Relaxed structures from a DFT study of interstitial Ga at the 90° Shockley partial in Si (Fd-3m)

They can include metastable forms and reference structures, such as a clean host or a free molecule. Learned potentials proposed many of the starting structures, and made any amorphous part.

The defect in the dipole's cell (GaSi576, charge +1), relaxed in r2SCAN:
577
Lattice="18.8433 -18.9121 -0.0004 21.0148 18.9121 -0.0003 0 0 15.3992" pbc="T T T"
Si 16.467 -12.984 0.043
Si 23.086 -12.99 0.043
Si 18.681 -12.198 0.038
Si 25.258 -12.156 0.036
Si 11.934 -9.841 0.031
Si 14.172 -9.044 -0.002
Si 9.705 -5.785 0.046
Si 30.727 5.819 0.04
Si 32.959 6.673 0.044
Si 26.255 9.058 0.002
Si 28.492 9.864 0.031
Si 15.174 12.171 0.03
Si 21.758 12.21 0.037
Si 17.354 12.985 0.032
Si 23.972 12.998 0.047
Si 21.014 -16.151 0.099
Si 16.582 -15.342 0.084
Si 7.475 -6.65 0.051
Si 9.695 -3.369 0.067
Si 31.803 -2.907 0.109
Si 5.071 -2.747 0.107
Si 35.392 2.759 0.081
Si 8.648 2.899 0.127
Si 30.742 3.408 0.056
Si 4.346 3.569 0.1
Si 17.27 15.331 0.074
Si 23.876 15.358 0.09
Si 19.44 16.156 0.089
Si 38.005 -0.395 0.161
Si 2.49 0.404 0.188
Si 35.771 0.411 0.186
Si 4.745 -0.391 0.259
Si 31.407 -0.632 0.504
Si 9.09 0.621 0.531
Si 29.01 -0.627 1.42
Si 11.358 0.63 1.423
Si 15.735 -0.394 1.689
Si 24.636 0.401 1.698
Si 26.366 -5.92 1.847
Si 26.419 -3.579 1.811
Si 13.146 -3.471 1.823
Si 19.888 -3.543 1.826
Si 28.646 -2.918 1.804
Si 15.445 -2.74 1.818
Si 22.122 -2.741 1.817
Si 22.38 -0.39 1.753
Si 17.995 0.397 1.753
Si 18.279 2.746 1.815
Si 24.958 2.743 1.83
Si 11.775 2.912 1.783
Si 27.259 3.479 1.818
Si 13.989 3.598 1.801
Si 20.515 3.551 1.829
Si 14.053 5.937 1.841
Si 15.297 -9.835 1.927
Si 21.947 -9.843 1.917
Si 28.522 -9.795 1.864
Si 17.528 -9.054 1.916
Si 24.144 -9.037 1.907
Si 30.742 -6.783 1.859
Si 17.555 -6.691 1.874
Si 24.16 -6.693 1.868
Si 13.085 -5.851 1.878
Si 19.787 -5.902 1.866
Si 20.628 5.91 1.867
Si 27.34 5.864 1.885
Si 16.258 6.706 1.864
Si 22.861 6.701 1.878
Si 9.688 6.801 1.859
Si 16.282 9.05 1.905
Si 22.898 9.064 1.918
Si 11.906 9.812 1.864
Si 25.129 9.848 1.931
Si 18.48 9.851 1.916
Si 17.707 -16.143 2.02
Si 19.902 -15.348 2.017
Si 13.102 -13.007 1.974
Si 19.791 -12.992 1.969
Si 15.331 -12.207 1.964
Si 21.988 -12.197 1.962
Si 10.816 -9.019 1.956
Si 10.827 -6.616 1.959
Si 32.924 -5.983 1.966
Si 6.319 -5.884 1.982
Si 32.88 -3.649 2.025
Si 6.247 -3.512 2.02
Si 35.032 -2.806 2.013
Si 8.467 -2.647 2.029
Si 31.994 2.7 2.015
Si 5.442 2.769 2.036
Si 34.248 3.53 2.008
Si 7.57 3.663 2.04
Si 7.51 5.994 1.967
Si 29.595 6.645 1.952
Si 29.609 9.047 1.957
Si 18.448 12.204 1.959
Si 25.108 12.219 1.967
Si 20.644 13 1.968
Si 20.545 15.356 2.014
Si 22.74 16.151 2.023
Si 34.801 -0.456 2.136
Si 1.424 -0.4 2.109
Si 39.034 0.409 2.102
Si 5.81 0.423 2.208
Si 32.577 0.283 2.311
Si 8.088 -0.31 2.391
Ga 30.17 1.079 2.814
Si 12.37 -0.303 3.418
Si 27.79 0.237 3.482
Si 14.662 0.407 3.59
Si 29.649 -3.753 3.748
Si 16.546 -3.537 3.749
Si 18.806 -2.75 3.749
Si 25.375 -2.789 3.738
Si 12.023 -2.644 3.74
Si 19.066 -0.399 3.686
Si 25.55 -0.449 3.659
Si 21.316 0.41 3.69
Si 14.994 2.751 3.718
Si 17.216 3.541 3.744
Si 10.774 3.76 3.734
Si 18.635 -9.845 3.847
Si 25.226 -9.823 3.836
Si 20.848 -9.056 3.837
Si 14.177 -9.039 3.849
Si 27.423 -9.048 3.791
Si 14.199 -6.66 3.807
Si 20.868 -6.701 3.797
Si 27.422 -6.728 3.774
Si 29.644 -6.058 3.775
Si 16.452 -5.899 3.795
Si 23.08 -5.907 3.789
Si 23.16 -3.558 3.751
Si 28.334 2.671 3.767
Si 21.597 2.759 3.751
Si 23.858 3.55 3.757
Si 17.322 5.898 3.784
Si 23.966 5.912 3.799
Si 10.78 6.065 3.772
Si 12.999 6.742 3.771
Si 19.537 6.699 3.796
Si 26.221 6.676 3.81
Si 13.003 9.062 3.791
Si 19.572 9.057 3.836
Si 15.199 9.836 3.836
Si 21.787 9.85 3.848
Si 16.572 -15.348 3.939
Si 16.461 -12.989 3.898
Si 23.086 -12.991 3.894
Si 18.675 -12.204 3.889
Si 25.258 -12.157 3.885
Si 11.938 -9.832 3.88
Si 7.475 -6.652 3.902
Si 9.706 -5.785 3.897
Si 9.696 -3.37 3.917
Si 31.765 -2.861 3.937
Si 30.731 5.875 3.9
Si 32.975 6.685 3.898
Si 26.255 9.058 3.851
Si 28.492 9.862 3.883
Si 15.173 12.17 3.885
Si 21.758 12.21 3.888
Si 17.35 12.992 3.893
Si 23.972 12.998 3.898
Si 23.876 15.358 3.941
Si 19.434 16.158 3.948
Si 21.014 -16.151 3.951
Si 5.071 -2.747 3.958
Si 37.974 -0.396 4.041
Si 2.49 0.404 4.042
Si 35.38 2.75 3.956
Si 8.649 2.899 3.977
Si 30.743 3.469 3.954
Si 4.346 3.569 3.95
Si 17.262 15.342 3.951
Si 4.745 -0.391 4.11
Si 35.72 0.396 4.096
Si 31.334 -0.568 4.352
Si 9.091 0.621 4.381
Si 28.96 -0.636 5.294
Si 11.359 0.631 5.273
Si 15.735 -0.394 5.54
Si 28.628 -2.923 5.645
Si 22.348 -0.39 5.63
Si 17.994 0.397 5.606
Si 24.584 0.412 5.61
Si 11.776 2.912 5.633
Si 28.521 -9.795 5.714
Si 30.738 -6.787 5.711
Si 17.553 -6.692 5.726
Si 24.154 -6.701 5.718
Si 13.084 -5.852 5.728
Si 19.785 -5.904 5.719
Si 26.361 -5.938 5.698
Si 26.41 -3.603 5.665
Si 13.146 -3.472 5.673
Si 19.883 -3.545 5.681
Si 15.444 -2.74 5.669
Si 22.115 -2.743 5.677
Si 18.279 2.745 5.666
Si 24.935 2.749 5.687
Si 27.236 3.483 5.725
Si 13.989 3.598 5.651
Si 20.514 3.551 5.681
Si 14.053 5.937 5.691
Si 20.628 5.909 5.718
Si 27.333 5.867 5.731
Si 16.258 6.705 5.715
Si 22.86 6.701 5.729
Si 9.687 6.801 5.709
Si 11.905 9.809 5.714
Si 13.1 -13.009 5.831
Si 19.79 -12.994 5.82
Si 15.327 -12.205 5.817
Si 21.986 -12.2 5.812
Si 15.296 -9.835 5.779
Si 21.944 -9.847 5.768
Si 17.527 -9.054 5.767
Si 10.816 -9.022 5.809
Si 24.14 -9.043 5.758
Si 10.827 -6.618 5.81
Si 32.909 -5.959 5.801
Si 6.319 -5.885 5.832
Si 7.509 5.994 5.817
Si 29.589 6.644 5.824
Si 16.282 9.049 5.755
Si 29.607 9.046 5.813
Si 22.898 9.064 5.768
Si 25.13 9.847 5.78
Si 18.479 9.851 5.767
Si 18.447 12.203 5.812
Si 25.109 12.218 5.817
Si 20.644 13.001 5.819
Si 17.705 -16.142 5.874
Si 19.901 -15.348 5.868
Si 32.848 -3.617 5.867
Si 6.248 -3.512 5.87
Si 34.989 -2.757 5.872
Si 8.468 -2.647 5.878
Si 31.969 2.684 5.892
Si 5.442 2.769 5.886
Si 34.197 3.532 5.861
Si 7.57 3.663 5.889
Si 20.543 15.356 5.867
Si 22.739 16.151 5.874
Si 1.424 -0.401 5.961
Si 34.613 -0.411 6.029
Si 39.034 0.411 5.959
Si 5.811 0.423 6.058
Si 8.089 -0.31 6.24
Si 32.325 0.346 6.23
Si 12.371 -0.303 7.268
Si 27.999 0.316 7.29
Si 14.663 0.408 7.441
Si 19.053 -0.4 7.546
Si 25.714 -0.401 7.469
Si 27.422 -9.051 7.643
Si 20.878 -6.692 7.648
Si 27.422 -6.732 7.627
Si 29.641 -6.054 7.624
Si 16.448 -5.902 7.646
Si 23.093 -5.891 7.639
Si 29.648 -3.749 7.594
Si 16.542 -3.54 7.602
Si 23.189 -3.536 7.601
Si 18.801 -2.752 7.603
Si 25.41 -2.746 7.582
Si 12.024 -2.644 7.59
Si 21.298 0.411 7.56
Si 28.391 2.65 7.613
Si 14.994 2.751 7.568
Si 21.591 2.76 7.607
Si 17.216 3.541 7.595
Si 23.85 3.553 7.62
Si 10.774 3.761 7.583
Si 17.322 5.897 7.634
Si 10.78 6.066 7.622
Si 12.999 6.743 7.62
Si 19.537 6.699 7.647
Si 13.002 9.063 7.641
Si 16.461 -12.987 7.747
Si 23.086 -12.992 7.744
Si 18.676 -12.201 7.739
Si 25.258 -12.158 7.736
Si 11.93 -9.847 7.732
Si 18.638 -9.842 7.697
Si 25.225 -9.825 7.687
Si 14.169 -9.047 7.699
Si 20.853 -9.05 7.688
Si 14.195 -6.666 7.658
Si 9.706 -5.786 7.747
Si 23.965 5.914 7.651
Si 26.221 6.676 7.665
Si 19.572 9.056 7.686
Si 26.255 9.058 7.701
Si 15.195 9.847 7.678
Si 21.787 9.85 7.698
Si 28.492 9.864 7.737
Si 15.164 12.184 7.723
Si 21.758 12.21 7.738
Si 17.342 13.003 7.737
Si 23.972 12.997 7.747
Si 21.014 -16.152 7.8
Si 16.562 -15.347 7.788
Si 7.475 -6.651 7.753
Si 9.697 -3.37 7.767
Si 31.771 -2.873 7.815
Si 5.072 -2.747 7.807
Si 35.365 2.76 7.802
Si 8.649 2.9 7.826
Si 30.721 3.389 7.777
Si 4.346 3.569 7.8
Si 30.718 5.803 7.751
Si 32.952 6.666 7.75
Si 17.244 15.356 7.79
Si 23.877 15.357 7.791
Si 19.422 16.162 7.794
Si 37.947 -0.394 7.878
Si 2.492 0.404 7.891
Si 35.685 0.403 7.933
Si 4.747 -0.392 7.96
Si 31.313 -0.597 8.22
Si 9.093 0.622 8.23
Si 29.047 -0.618 9.128
Si 11.359 0.631 9.123
Si 15.731 -0.394 9.394
Si 24.656 0.406 9.418
Si 26.367 -5.926 9.546
Si 26.427 -3.588 9.511
Si 13.144 -3.472 9.524
Si 19.892 -3.542 9.53
Si 28.641 -2.9 9.491
Si 15.442 -2.74 9.52
Si 22.128 -2.737 9.523
Si 22.396 -0.388 9.465
Si 17.988 0.398 9.463
Si 18.276 2.746 9.519
Si 24.964 2.75 9.53
Si 11.775 2.913 9.482
Si 27.265 3.485 9.54
Si 13.989 3.599 9.501
Si 20.512 3.552 9.535
Si 14.052 5.938 9.541
Si 15.295 -9.836 9.628
Si 21.947 -9.844 9.617
Si 28.521 -9.797 9.565
Si 17.527 -9.054 9.617
Si 24.143 -9.038 9.607
Si 30.738 -6.786 9.559
Si 17.556 -6.691 9.575
Si 24.161 -6.695 9.568
Si 13.083 -5.853 9.579
Si 19.789 -5.901 9.568
Si 20.628 5.909 9.568
Si 27.337 5.865 9.584
Si 16.257 6.709 9.561
Si 22.86 6.702 9.581
Si 9.688 6.8 9.559
Si 16.279 9.054 9.598
Si 22.898 9.064 9.618
Si 11.904 9.81 9.564
Si 25.13 9.847 9.63
Si 18.477 9.854 9.613
Si 17.702 -16.142 9.719
Si 19.899 -15.348 9.715
Si 13.096 -13.013 9.679
Si 19.79 -12.993 9.669
Si 15.323 -12.207 9.665
Si 21.987 -12.198 9.662
Si 10.815 -9.023 9.658
Si 10.826 -6.619 9.66
Si 32.915 -5.975 9.658
Si 6.32 -5.883 9.682
Si 32.858 -3.643 9.724
Si 6.249 -3.512 9.719
Si 34.99 -2.758 9.724
Si 8.469 -2.647 9.727
Si 31.963 2.663 9.731
Si 5.444 2.769 9.735
Si 34.185 3.527 9.714
Si 7.571 3.663 9.739
Si 7.51 5.994 9.667
Si 29.595 6.633 9.664
Si 29.61 9.038 9.66
Si 18.443 12.208 9.655
Si 25.11 12.218 9.666
Si 20.641 13.002 9.666
Si 20.539 15.358 9.711
Si 22.736 16.151 9.721
Si 1.417 -0.401 9.803
Si 39.022 0.41 9.795
Si 34.624 -0.411 9.885
Si 5.815 0.423 9.906
Si 8.092 -0.31 10.089
Si 32.342 0.324 10.075
Si 12.367 -0.302 11.119
Si 28.042 0.316 11.129
Si 25.747 -0.397 11.309
Si 14.657 0.409 11.292
Si 29.652 -3.744 11.439
Si 23.198 -3.53 11.45
Si 25.421 -2.74 11.428
Si 12.021 -2.644 11.44
Si 19.072 -0.399 11.389
Si 21.327 0.409 11.395
Si 14.992 2.752 11.419
Si 17.213 3.544 11.444
Si 10.774 3.76 11.434
Si 18.64 -9.84 11.546
Si 25.227 -9.823 11.536
Si 14.17 -9.046 11.549
Si 20.855 -9.047 11.537
Si 27.423 -9.048 11.492
Si 14.196 -6.665 11.508
Si 20.882 -6.689 11.497
Si 27.425 -6.728 11.474
Si 29.644 -6.05 11.473
Si 16.45 -5.901 11.495
Si 23.097 -5.886 11.488
Si 16.546 -3.538 11.45
Si 18.807 -2.75 11.45
Si 28.4 2.656 11.45
Si 21.603 2.76 11.453
Si 23.865 3.55 11.46
Si 17.32 5.901 11.483
Si 23.969 5.912 11.5
Si 10.78 6.065 11.472
Si 12.998 6.743 11.471
Si 19.536 6.7 11.495
Si 26.223 6.678 11.512
Si 13.001 9.063 11.491
Si 19.572 9.057 11.532
Si 15.199 9.836 11.53
Si 21.786 9.85 11.546
Si 21.016 -16.151 11.646
Si 16.565 -15.346 11.636
Si 16.462 -12.987 11.595
Si 23.087 -12.99 11.593
Si 18.677 -12.2 11.588
Si 25.259 -12.156 11.585
Si 11.932 -9.846 11.582
Si 7.475 -6.652 11.601
Si 9.705 -5.786 11.596
Si 9.695 -3.37 11.617
Si 35.37 2.759 11.646
Si 30.731 3.384 11.62
Si 4.347 3.57 11.648
Si 30.722 5.8 11.598
Si 32.953 6.668 11.598
Si 26.256 9.059 11.551
Si 28.493 9.862 11.582
Si 15.172 12.169 11.575
Si 21.758 12.21 11.585
Si 17.346 12.999 11.586
Si 23.973 12.997 11.596
Si 17.251 15.351 11.636
Si 23.878 15.357 11.636
Si 19.427 16.16 11.643
Si 31.779 -2.881 11.664
Si 5.072 -2.747 11.655
Si 37.961 -0.394 11.727
Si 2.496 0.405 11.73
Si 8.648 2.899 11.677
Si 4.748 -0.391 11.804
Si 35.705 0.403 11.779
Si 31.344 -0.603 12.075
Si 9.09 0.621 12.081
Si 29.075 -0.614 12.977
Si 11.356 0.631 12.974
Si 15.733 -0.394 13.239
Si 28.65 -2.893 13.339
Si 22.407 -0.386 13.312
Si 17.993 0.398 13.302
Si 24.672 0.406 13.258
Si 11.775 2.912 13.333
Si 28.52 -9.795 13.415
Si 30.738 -6.783 13.41
Si 17.558 -6.69 13.424
Si 24.164 -6.691 13.417
Si 13.084 -5.852 13.427
Si 19.791 -5.899 13.417
Si 26.37 -5.922 13.395
Si 26.434 -3.583 13.359
Si 13.145 -3.472 13.372
Si 19.895 -3.54 13.378
Si 15.443 -2.74 13.367
Si 22.131 -2.735 13.37
Si 18.279 2.747 13.365
Si 24.972 2.751 13.378
Si 27.274 3.488 13.38
Si 13.988 3.599 13.351
Si 20.516 3.552 13.379
Si 14.052 5.937 13.391
Si 20.628 5.91 13.417
Si 27.34 5.868 13.432
Si 16.257 6.707 13.413
Si 22.862 6.7 13.429
Si 9.687 6.801 13.409
Si 11.903 9.812 13.415
Si 13.101 -13.011 13.526
Si 19.793 -12.99 13.518
Si 15.327 -12.205 13.514
Si 21.99 -12.195 13.511
Si 15.297 -9.835 13.477
Si 21.949 -9.842 13.466
Si 17.529 -9.052 13.466
Si 10.816 -9.022 13.507
Si 24.145 -9.035 13.457
Si 10.827 -6.617 13.509
Si 32.92 -5.988 13.506
Si 6.318 -5.884 13.531
Si 7.509 5.994 13.517
Si 29.596 6.639 13.506
Si 29.61 9.042 13.507
Si 16.281 9.051 13.452
Si 22.898 9.063 13.467
Si 18.48 9.849 13.462
Si 25.13 9.847 13.48
Si 18.45 12.2 13.5
Si 25.108 12.218 13.517
Si 20.645 12.999 13.515
Si 17.712 -16.14 13.563
Si 19.906 -15.345 13.563
Si 32.871 -3.659 13.563
Si 6.247 -3.512 13.568
Si 35.001 -2.767 13.572
Si 8.466 -2.647 13.577
Si 1.436 -0.4 13.647
Si 39.053 0.415 13.631
Si 31.976 2.661 13.576
Si 5.442 2.769 13.585
Si 34.195 3.529 13.558
Si 7.569 3.662 13.589
Si 20.548 15.354 13.557
Si 22.743 16.15 13.568
Si 34.652 -0.419 13.726
Si 5.808 0.423 13.756
Si 8.087 -0.31 13.94
Si 32.379 0.325 13.923
Si 12.37 -0.302 14.968
Si 28.042 0.331 14.96
Si 14.662 0.408 15.139
Si 19.065 -0.399 15.232
Si 25.748 -0.395 15.161
Si 21.317 0.409 15.233
Si 27.423 -9.046 15.342
Si 20.882 -6.689 15.346
Si 27.424 -6.724 15.325
Si 29.644 -6.045 15.325
Si 16.45 -5.9 15.343
Si 23.097 -5.886 15.336
Si 29.659 -3.737 15.289
Si 16.545 -3.538 15.298
Si 23.197 -3.53 15.298
Si 18.804 -2.75 15.296
Si 25.42 -2.738 15.273
Si 12.023 -2.644 15.289
Si 28.41 2.663 15.297
Si 14.994 2.751 15.267
Si 21.6 2.759 15.3
Si 17.215 3.542 15.293
Si 23.864 3.547 15.306
Si 10.773 3.76 15.283
Si 17.322 5.899 15.334
Si 23.969 5.91 15.349
Si 10.78 6.065 15.322
Si 12.998 6.742 15.32
Si 19.537 6.7 15.346
Si 13.003 9.063 15.34
Si 18.641 -9.839 15.395
Si 25.227 -9.822 15.386
Si 20.856 -9.047 15.386
Si 14.197 -6.664 15.357
Si 26.224 6.676 15.362
Si 19.572 9.057 15.385
Si 15.199 9.837 15.383
Si 21.787 9.85 15.397
